Computed values

Compound & Space group & System & Functional & Result \\
\hline
K$_2$Be$_2$Si$_3$O$_9$ & P2$_1$/c, #14 & - & r2SCAN meta-GGA & electronic dielectric constant 2.41; minimum optical phonon frequency at q = 0 70 1/cm; maximum phonon frequency ω$_{max}$ at Γ (with NAC) 1167 1/cm; mean wavenumber of the polar vibrational modes 148 1/cm \\
ordered AgIn$_{0.5}$Al$_{0.5}$O$_2$ & P$\bar{3}$m1, #164 & - & r2SCAN meta-GGA & elastic shear modulus 39 GPa; E-modulus 107 GPa \\
BaB$_6$O$_{10}$ & P2$_1$, #4 & - & r2SCAN meta-GGA & mass per unit volume 4.19 g/cm³; E$_{hull}$ (compound itself excluded from the hull) 21 meV per atom; cohesive energy 6.69 eV per atom \\
zirconium diiodide & R$\bar{3}$m, #166 & (0001) surface & r2SCAN+rVV10 & VBM depth below vacuum 3.59 eV \\
Ca2Fe2N3 & C2/m & - & r2SCAN meta-GGA & elastic shear modulus 56 GPa; E-modulus 144 GPa \\
Rb4CaP & P4/nmm & - & r2SCAN meta-GGA & ΔH$_f$ -0.45 eV per atom \\
Ag$_2$ZnO$_2$ & P2$_1$/c, #14 & - & AMSET without the carriers' screening of phonons (r2SCAN's bands fitted to HSE06's, with spin-orbit coupling) & μ$_n$ at 900 K from AMSET 15 cm²/(V s); maximum n-type power factor at 900 K (AMSET) 6.7 μW/(cm K²); AMSET thermopower at n = 10¹⁹ cm⁻³ and T = 900 K -359 μV K⁻¹; ZT at optimal n-type doping (T = 900 K, assumed κ$_L$) 0.42; μ$_e$ (AMSET, 900 K, second-best axis) 14 cm²/(V s); intrinsic electron–polar-phonon scattering rate at 900 K 206.4 per ps \\
La3CoO & Pnma & - & r2SCAN meta-GGA & ΔH$_f$ -1.23 eV per atom \\